LDA predicts that the (110) face of beta1-ZnNi (slab thickness = 9.4 Å) has a workfunction of 4.48 eV.

In experiments on the (001) surface of Ni (Fm-3m), the work function is 5.22 eV ((001) face). PBEsol gives the (001) face of cubic Ni (Fm-3m) (slab thickness = 6.9 Å) a workfunction of 5.03 eV.

r2SCAN predicts that the (100) face of tetragonal calcium nitride (CaN2) (I4/mmm) (slab thickness = 8.9 Å) has a workfunction of 2.51 eV.

PBEsol gives a neutral Sb antisite on the S site (Sb_{S}) in a sheet of GeSb2STe3 (28 atoms per supercell) (remark: doubtful) a workfunction of 4.58 eV.

PBEsol predicts that the (11-20) face of rhombohedral titanium cobalt copper antimonide (Ti2CoCuSb2) (R3m) (slab thickness = 8.4 Å) has a workfunction of 4.43 eV.

PBEsol+D3(BJ) predicts that a film, in (100) orientation, of In-Bi compound InBi (~10 Å thick) has a workfunction of 4.03 eV.

vdW-DF-cx gives the (010) face of monoclinic iron nickel boride (FeNiB2) (P2_1/m) (slab thickness = 9.1 Å) a workfunction of 5.37 eV.

As measured, In (tetragonal, I4/mmm) has a work function of 4.12 eV. r2SCAN predicts that the (110) face of body-centered tetragonal In (slab thickness = 9.7 Å) has a workfunction of 4.08 eV.

LDA gives a neutral W antisite on the Te site (W_{Te}) in a sheet of tungsten telluride (WTe2) (36 atoms per supercell) (remark: doubtful) a workfunction of 4.15 eV.

LDA gives the (100) surface of Mn2FeSn (Ama2) (4.3 Å film) a workfunction of 4.43 eV.

PBEsol gives the (100) face of costibite (CoSbS) (slab thickness = 7.2 Å) a workfunction of 4.84 eV.

r2SCAN predicts that the (110) face of tetragonal Ru-Rh-Al compound RuRhAl2 (P4/mmm) (slab thickness = 10.5 Å) has a workfunction of 4.76 eV.

RPBE gives the (001) face of orthorhombic zirconium tantalum silicide (ZrTa2Si6) (C222) (slab thickness = 20.1 Å) a workfunction of 3.99 eV.

PW91 predicts that the (11-20) face of hexagonal Mn2SbBi (P-6m2) (slab thickness = 8.4 Å) has a workfunction of 4.25 eV.

LDA predicts that Re substituting for Mo in a sheet of MoTe2 (25% Re) has a workfunction of 4.31 eV.

PBEsol predicts that the (0001) face of C40 TaGe2 (slab thickness = 11.2 Å) has a workfunction of 4.40 eV.